Within r2SCAN, Hg on Ge's site in diamond-cubic Ge [Fd-3m] (at the measured lattice, charge -2, atom: Ge with 3 Ge at 2.42 to 2.43 Å and 1 Hg at 2.50 Å, 2.5 Å from the defect) is found to have a QTAIM atomic charge of Ge in the ground state of 0.06 e and a Δq$_{Bader}$(Ge) relative to the pristine bulk of 0.06 e.